First-principles data

When a Sn substitutional on Ge (site 2 of 2) in cubic Hf6Ni16Ge7 (Fm-3m) (substitution level 1/7) is calculated with SevenNet-0 (machine-learned potential), the substitution energy is 0.61 eV.
We ran PET-MAD-S 1.6 (machine-learned potential) on a Si substitutional on Ga (site 2 of 3) in monoclinic InGaN2 (Cm) (substitution level 1/9) and found that its substitution energy is -1.35 eV.
When a Sr substitutional on Na in monoclinic sodium hydroxide (substitution level 1/16) is calculated with PET-OMat-S (machine-learned potential) (remark: doubtful), the substitution energy is -1.60 eV.
We ran RPBE on a Br substitutional on S (site 3 of 3) in monoclinic Mo4S3Te5 (Pm) (substitution level 1/6) (remark: doubtful: it includes the strain energy of another functional's geometry) and found that its substitution energy is 1.51 eV.
We ran PET-OMat-S+D3(BJ) (machine-learned potential) on a Cr substitutional on W in hexagonal WMoS2Se2 (P-6m2) (substitution level 1/4) and found that its substitution energy is 0.17 eV.
We ran PBEsol on an Au substitutional on Ag in cubic MgAg2Al (Fm-3m) (substitution level 1/16) (remark: doubtful: it includes the strain energy of another functional's geometry) and found that its substitution energy is -0.67 eV.
We ran PET-OMat-S (machine-learned potential) on a W substitutional on Nb in A15 triniobium aluminide (substitution level 1/24) and found that its substitution energy is 0.18 eV.
We ran PET-OMAD-S (machine-learned potential) on a P substitutional on Te (site 4 of 5) in rhombohedral Mg2Zn3Te5 (R3m) (substitution level 1/20) and found that its substitution energy is 1.24 eV.
When Ga substituting for Al (4-fold site) in Al2CS (P3m1) (1 in 18) is calculated with LDA (remark: doubtful: it includes the strain energy of another functional's geometry), the substitution energy is 0.91 eV.
When Sc substituting for Ta (site 1 of 3) in TiTa3C3 (R3m) (1 in 12) is calculated with r²SCAN, the substitution energy is -0.36 eV.
When a P substitutional on Ge (site 2 of 5) in tetragonal Ge9Si (I-4m2) (substitution level 1/27) is calculated with r²SCAN, the substitution energy is 0.75 eV.
We ran PBE on Pt substituting for Pd in Pd (Fm-3m) (1 in 27) (remark: doubtful: it includes the strain energy of another functional's geometry) and found that its substitution energy is -0.08 eV.
When Hg substituting for Cu in stannite Cu2ZnGeSe4 (I-42m) (1 in 8) is calculated with PET-OMat-S (machine-learned potential), the substitution energy is 0.73 eV.
When a Cd substitutional on Ga (site 1 of 2) in defect chalcopyrite zinc gallium telluride (I-4) (substitution level 1/10) is calculated with LAK (remark: doubtful: it includes the strain energy of another functional's geometry), the substitution energy is 0.69 eV.
We ran PBE on a Nb substitutional on Ti (site 2 of 3) in rhombohedral HfTi3C3N (R3m) (substitution level 1/12) (remark: doubtful: it includes the strain energy of another functional's geometry) and found that its substitution energy is 0.48 eV.
We ran PBE on B substituting for C (site 1 of 3) in SnC (P3m1) (1 in 12) and found that its substitution energy is -1.29 eV.
We ran MACE-MPA-0+D3(BJ) (machine-learned potential) on P substituting for Se in BiSbSeTe2 (R3m) (1 in 7) and found that its substitution energy is 1.28 eV.
We ran PBE+D3 on a Sb substitutional on Se (site 1 of 3) in trigonal In3GaSe3S (P3m1) (substitution level 1/12) (remark: doubtful: it includes the strain energy of another functional's geometry) and found that its substitution energy is 2.07 eV.
When a P substitutional on Te in tetragonal Hg5S4Te (I-4m2) (substitution level 1/5) is calculated with PBEsol, the substitution energy is 0.80 eV.
We ran r²SCAN on Si substituting for Ga (next to 3 As and 1 P) in GaAlPAs (P3m1) (1 in 8) and found that its substitution energy is 1.64 eV.
We ran r²SCAN on a Ta substitutional on Cr in hexagonal Rb3Cr2Cl9 (P63/mmc) (substitution level 1/4) and found that its substitution energy is 0.99 eV.
When a Bi substitutional on Ge (next to 4 Ge) in trigonal SnGe (P3m1) (substitution level 1/12) is calculated with PBE, the substitution energy is 0.25 eV.
When Si substituting for N (next to 4 Sc and 2 Y) in YSc3AlN5 (Cm) (1 in 15) is calculated with PBEsol, the substitution energy is 7.00 eV.
We ran PET-OMat-S (machine-learned potential) on a Bi substitutional on Ge in rhombohedral Ge3Si3N8 (R-3m) (substitution level 1/6) and found that its substitution energy is 5.17 eV.